Computed values

Q: What does transition-state theory on optB88-vdW//r2SCAN+rVV10 give for the reaction O-H* + Ru(acac)3 → O-Ru(acac)2* + Hacac (Ru(acac)3 = tris(acetylacetonato)ruthenium) at a full inhibitor layer of acetic acid (bound by AcOH + OH* → C2H3O2* + H2O; 0.7 per nm²) on methylated a-SiO2 (SiOCH model) with 2.8 Si-CH3 and 1.4 OH per nm² (1.45 nm² slab cell, gas phase at 10 Pa) (remark: not checked against measurements; one patch of a glass that a learned potential made; the slab may have a lower form; with estimated vibrations)?
A: The log10 of the reverse rate constant in s⁻¹ (250 °C) is 2.1, the Arrhenius activation energy of desorption of the gaseous product (250 °C) is 1.39 eV, the log10 of the rate constant of desorption of the gaseous product in s⁻¹ (250 °C) is 4.4 and the log10 of the reaction probability per collision (250 °C) is -18.9.

Task: estimate the DD-PBE0 result for N_O in a-InGaZnO4 (original site bonds O–Ga 1.89 Å, O–Zn 1.95 Å, O–In 2.12 Å, EF = E_CBM, chemical potentials from ½N2 and ½O2) (remark: a learned potential made the glass; not checked against measurements, and a related check on crystals missed; a single hole may be bound too weakly; one site in one model).
Answer: formation energy (charge 0) 4.74 eV

Task: estimate the r2SCAN+rVV10 result for HfO2, polar orthorhombic phase (Pca21) ((011) film, ε_biax = +3%, homogeneous ferroelectric switching, oxygen-crossing path, Pbcm intermediate structure).
Answer: mean travel of the anions relative to the cations 0.773 Å and effective charge of an anion over its travel -2.07 e

Task: estimate the DFT-PBEsol result for the band of the Si-Cl stretch of Cl bonded to Si (mixed with the motion of the slab's own bonds; one mode per cell) at the reacting site before the step Cl* + H* → HCl(g) (with one atom from each of two neighbouring top atoms that aren't dimerised (SiH-Cl and SiH-H); each site atom also has an outer H) on otherwise H-covered Si(001)-2×1 (2.4 nm² cell).
Answer: harmonic wavenumber 521 cm-1